Calculated properties

DFT-r2SCAN gives a F substitutional on O adjacent to a S substitutional on O in alpha-quartz silicon dioxide (P3$_{2}$21) (charge state -1) a Bader atomic charge at a single Si site (distance to defect centre: 0.4 Å) of 2.62 e, a Bader atomic charge at a single O site (distance to defect centre: 1.8 Å) of -1.61 e, a Bader atomic charge at a single O site (distance to defect centre: 2.0 Å) of -1.61 e, a Bader atomic charge at a single Si site (distance to defect centre: 2.1 Å) of 2.21 e, a Bader atomic charge at a single O site (distance to defect centre: 3.0 Å) of -1.62 e and a Bader atomic charge at a single O site (distance to defect centre: 3.1 Å) of -1.62 e.
DFT-r2SCAN predicts that iridium (Ir) (Fm$\bar{3}$m) (under equibiaxial tensile strain in the (100) plane, relaxed along the normal) (remark: not checked against measurements; approximate; only a few wavevectors were tested) has a Cauchy stress at the first lattice instability (soft-phonon type) of 30.1 GPa and a biaxial engineering strain at first instability of 6.0 %.
r2SCAN+rVV10 predicts that a surface O atom (bonded to 3 La, and to Hf of the adsorbate; 0.5 Å above the adsorbate-free surface's top heavy atom) beside the adsorbed product of the step HfCl4 → HfCl3* + Cl* on unfunctionalized (0001) face of hexagonal La$_{2}$O$_{3}$ (areal coverage of 0.83 per square nanometer) (remark: the product may have lower forms) has a distance from O to its nearest bonded La neighbour of 2.43 angstrom, a d$_{max}$(O–La) of 2.74 angstrom and an O–Hf bond length to the adsorbate of 1.99 angstrom.
a collision-limit estimate on PBE0-D3(BJ) predicts that the gas-phase reaction [W(OEt)5]2 → 2 W(OEt)5 (remark: not checked against measurements; a ground state's spin is unsure) has an upper limit of log10 k∞ (k∞ in s⁻¹) at 200 °C of 6.7, an upper limit of log10 k∞ (k∞ in s⁻¹) at 300 °C of 9.3 and an upper limit of log10 k∞ (k∞ in s⁻¹) at 400 °C of 11.1.
ωB97M-V//r2SCAN+rVV10 gives the reaction O-[C3H9Si]* + AlMe2(OiPr) → O-AlMe(OiPr)* + [C3H9Si]Me (AlMe2(OiPr) = isopropoxodimethylaluminium) at a full inhibitor layer of (dimethylamino)trimethylsilane (bound by SiMe3(NMe2) + H* → SiC3H9* + C2H7N; 2.7 per nm²), less one molecule per cell, on a-Al$_{2}$O$_{3}$ with an OH site density of 7.2 sites/nm² (simulation cell cross-section 1.11 nm²) (remark: not checked against measurements; a higher saddle may lie on the way; one patch of a glass that a learned potential made; the slab has a lower form) a transition-state energy relative to the separated reactants of -0.47 eV and an activation barrier relative to the adsorbed state of 1.97 eV.
ωB97M-V//ωB97X-D3(BJ) predicts that gaseous In(OMe)3 (name: trimethoxoindium) has an In 5s weight in the excess-electron MO of the relaxed anion of 35 %, an In 5p weight in the excess-electron MO of the relaxed anion of 29 %, an O 2p weight in the excess-electron MO of the relaxed anion of 23 %, an excess-electron orbital weight outside the occupied free-atom shells (relaxed anion) of 5 % and a √⟨r²⟩ of the excess-electron orbital at the anion's equilibrium structure of 2.0 angstrom.
transition-state theory on r2SCAN-D4//PBE0-D3(BJ) gives the gas-phase reaction MoOBr4 + SiH4 → Mo(O)HBr3 + SiH3Br (remark: not checked against measurements) a log10 of the pseudo-first-order rate coefficient (s⁻¹) at 200 °C under 100 Pa of the co-reactant of -6.9, a log10 of the pseudo-first-order rate coefficient (s⁻¹) at 300 °C under 100 Pa of the co-reactant of -5.2 and a log10 of the pseudo-first-order rate coefficient (s⁻¹) at 400 °C under 100 Pa of the co-reactant of -4.0.
DFT-r2SCAN gives an O vacancy holding one H in amorphous In-Ga-Zn oxide (In:Ga:Zn = 1:3:2) (mean over sites, Fermi level at the conduction band minimum, against ½O2 and ½H2) (remark: a learned potential made the glass; not checked against measurements; some of its traps are shallow in r2SCAN, and may ionise in a larger cell) a formation energy of the defect in the -1 charge state of 4.82 eV.
harmonic transition-state theory on rev-vdW-DF2 predicts that Ni(CH$_{3}$N(CH$_{3}$)CH$_{2}$CHN(CH$_{3}$)CH$_{3}$)* → Ni* + CH$_{3}$N(CH$_{3}$)CH$_{2}$CHN(CH$_{3}$)CH$_{3}$* over the Al/Ni-terminated NiAl (110) surface (remark: this method missed its lab check on barriers; the saddle has no imaginary mode on a rigid slab; DFT didn't follow the whole path) has a log10 k$_{fwd}$ (s⁻¹) at 200 °C of -0.3, a log10 k$_{fwd}$ (s⁻¹) at 300 °C of 1.9, a log10 k$_{fwd}$ (s⁻¹) at 400 °C of 3.4 and a log10(k$_{rev}$/s⁻¹) at 300 °C, per site at unit coverages of 6.4.
r2SCAN+rVV10 gives an O atom (bonded to C; accepting an H bond from O; one of 2 alike) of intact adsorbed W(CO)6 on hydroxyl-covered monoclinic HfO$_{2}$($\bar{1}$11) with OH densities of 2.3 nm⁻² (terminal) and 2.3 nm⁻² (bridging) (areal coverage of 0.76 per square nanometer) (remark: a bond of the surface opens) a d(O–C) of 1.16 angstrom, a H···acceptor distance of the hydrogen bond accepted from O of 2.07 angstrom and a height h above the top non-H atom of the adsorbate-free slab of 2.2 angstrom.
scalar-relativistic MP2 predicts that a pair of neutral Ne and Re atoms in vacuum (collision: head-on, energy: CM frame, electronic state: lowest found) (remark: not checked against measurements) has a turning-point distance for a collision energy of 300 eV of 0.721 angstrom.
B3LYP-D4/C-PCM with no outer waters predicts that [NbO(O$_{2}$)(OH)$_{3}$(H$_{2}$O)]2− in water (distorted pentagonal bipyramidal, singlet, ligand bound by 2 O; ligand, in any protonation state: peroxide) has an O-H bond distance (most positive H) of 0.970 angstrom, a zero-point energy correction of 186.0 kJ mol⁻¹ and a coordination number of Nb of 7.
r2SCAN+rVV10//rev-vdW-DF2 predicts that the reaction RuO3(OH)* → RuO4* + H* on Ru(10-15) (remark: this method puts whole depositions too far uphill) has a reaction energy for separately adsorbed reactants and products of -0.13 eV.
harmonic transition-state theory on RPBE//rev-vdW-DF2 gives the reaction H2O* → OH* + H* on Mo(110) precovered with 2.3 (Cp) per nm² (1.75 nm² cell) a log10 k$_{fwd}$ (s⁻¹) at 200 °C of 9.7, a log10 k$_{fwd}$ (s⁻¹) at 300 °C of 10.2, a log10 k$_{fwd}$ (s⁻¹) at 400 °C of 10.6 and a log10(k$_{rev}$/s⁻¹) at 300 °C, per site at unit coverages of 0.3.
HSE06//r2SCAN+rVV10 predicts that bare monoclinic ZrO2(-111) (1.33 nm² cell) has a HOMO level of the slab relative to vacuum of -7.54 eV and a conduction band minimum of the slab relative to vacuum of -2.34 eV.
HSE06 on r2SCAN geometries gives an O atom (bonded to 3 In and 1 Ga; to 2 In and 1 Ga without the defect; 3.52 Å from the defect) at interstitial H (charge -1; as a hydroxyl; nearest metals In at 2.7 Å, In at 2.7 Å, In at 2.7 Å, Ga at 2.8 Å and In at 3.2 Å) in amorphous indium gallium oxide with an atomic In:Ga ratio of 3:1 (remark: such values missed their lab check; a learned potential made the glass; metals trap two of the electrons, and in HSE06 such forms are almost never as stable as charge +1; includes a lasting rearrangement of the glass) an electric quadrupole coupling constant C_Q of the O-17 nucleus of -4.21 MHz.